Calculated properties

formula	space group	case	method	remark	result
CsCNS	Pnma	+2.4% shear strain between [010] and [001]	PET-OMAD-S+D3(BJ) (machine-learned potential)	-	strain energy per atom 0.044 meV per atom; shear stress 0.029 GPa
tetragonal SnBaO2	P4mm, tetragonal	-0.75% biaxial strain in the (001) plane	DFT-LDA	doubtful: it relaxed to a cell whose proportions differ from the given one's by over 8%	strain energy per atom 0.689 meV per atom; average in-plane normal stress (+ tensile, − compressive) -0.844 GPa
triclinic TlCsAs2F12	P-1, triclinic	-2.4% biaxial strain in the (001) plane	DFT (PBE)	-	strain energy per atom 2.182 meV per atom; average in-plane normal stress (+ tensile, − compressive) -0.498 GPa
epsilon-cobalt monosilicide	-	-2% uniaxial strain along [001]	PET-OMat-S (machine-learned potential)	-	strain energy per atom 4.057 meV per atom; uniaxial stress (tension positive) -6.145 GPa